1. Al2AsPSe8 (C2): rVV10 lowest optical-branch frequency at the BZ center (negative for an imaginary mode) 46.63 cm^-1
2. BaSrBi2S5 (Cm), shear strain of +1.2% between the [100] and [010] directions: DFT-r2SCAN lowest optical-branch frequency at the BZ center (negative for an imaginary mode) 50.27 cm^-1, average ε∞ 8.318, long-wavelength refractive index n∞ averaged over polarisation directions 2.884
3. ordered Hf0.5Zr0.5Zn (P4mm): PET-OMAD-S (machine-learned potential) lowest optical-branch frequency at the BZ center (negative for an imaginary mode) 99.65 cm^-1
4. Na2LiTaS4 (P-42m), uniaxially strained by -1% along [100]: DFT-r2SCAN lowest optical-branch frequency at the BZ center (negative for an imaginary mode) 40.62 cm^-1
5. Au2In2Sb (P-3m1), uniaxially strained by -1.5% along [11-20]: DFT-HSE06 lowest optical-branch frequency at the BZ center (negative for an imaginary mode) 48.38 cm^-1
6. ordered In0.8Al0.2P0.2Sb0.8 (I-4m2): DFT-r2SCAN lowest optical-branch frequency at the BZ center (negative for an imaginary mode) 37.30 cm^-1, orientation-averaged phonon thermal conductivity at room temperature 11.91 W/m·K, basal-plane (⊥ c) lattice thermal conductivity at room temperature 13.72 W/m·K, isotopically pure lattice thermal conductivity κ_pure at room temperature, averaged over x, y and z 11.99 W/m·K
7. Ti3Mo (Immm): DFT-PBEsol lowest optical-branch frequency at the BZ center (negative for an imaginary mode) 84.23 cm^-1, electron-phonon mass enhancement parameter λ 0.938, average distance an electron travels between collisions at room temperature 1.935 nm
8. hcp Ru (P63/mmc): PET-MAD-S 1.6 (machine-learned potential) lowest optical-branch frequency at the BZ center (negative for an imaginary mode) 187.3 cm^-1